Simulation summary

Task: estimate the r2SCAN result for AgMg2GaSe4 [Pmn21].
Answer: formation enthalpy -1.00 eV/atom

Task: estimate the a model fitted to full electron-phonon transport (PBEsol, on bands fitted to HSE06's) result for orthorhombic LaScO3 [Pnma].
Answer: highest direction-averaged electron power factor (PF), modelled by a fit to full matrix elements 3.3 μW/(cm K²)

Q: What does r2SCAN give for the (102) facet of tetragonal samarium copper antimonide SmCuSb₂ [P4/nmm]?
A: The work function Φ is 4.05 eV.

Task: estimate the PBEsol result for Ca3N [P-3m1].
Answer: magnetic moment 0.00 Bohr magnetons per atom

Task: estimate the r2SCAN result for Ca2PrSi4 [Immm].
Answer: mean atomic volume 22.3 Å³/atom

Q: What does Meep, on r²SCAN with the gap of HSE06 give for orthorhombic thallium titanium sulfide Tl₂TiS₄ [Pbca]?
A: The wire-grid PER at 193 nm is 26.0 dB and the wire-grid polarizer transmittance at 193 nm is 28 %.

Task: estimate the G0W0 from r²SCAN result for orthorhombic lithium metahafnate [Cmmm].
Answer: Nv*K* (holes, G_0W_0) 3.3, hole mass mh at the G_0W_0 level (min. over directions) 0.93 m_e, mh* (G0W0, heaviest direction) 6.54 m_e, assured p-type complexity factor calculated with G0W0 3.3 and assured hole density-of-states effective mass (G0W0) 3.44 m_e

Q: What does HSE06 give for Ga2GeO5 [I41/amd] (temperature: 300)?
A: The HSE06 lattice thermal conductivity κ_lat in the c direction at 300 K from the phonon Boltzmann equation is 2.09 W/(m K).

Task: estimate the r2SCAN result for rhombohedral BiSbSeBr [R3̄m].
Answer: theoretical band gap 0.15 eV

Task: estimate the Boltzmann equation in r²SCAN+rVV10 result for CaMgZnAs2 [P3m1] (temperature: 300).
Answer: directionally averaged lattice thermal conductivity κL at 300 K from the r2SCAN phonon BTE 4.81 W/(m K), κ_lat along the lowest-conductivity axis (T = 300 K, BTE, r²SCAN) 3.74 W/(m K), κL,max/κL,min at 300 K (r2SCAN, BTE) 1.43, average phonon linewidth-to-frequency ratio at 300 K from the Boltzmann transport equation with r2SCAN 1.17 % and fractional contribution of intermode tunnelling to κph at T = 300 K from the phonon Boltzmann equation in r2SCAN 2.10 %

Q: What does r2SCAN give for the (202̄1) facet of hexagonal Li-Ba-Pb compound Li₂BaPb₃ [P6/mmm]?
A: The work function Φ is 3.22 eV.

Task: estimate the HSE06 result for monoclinic barium molybdenum oxide Ba₃Mo₂O₉ [C2/c].
Answer: formation enthalpy -2.56 eV/atom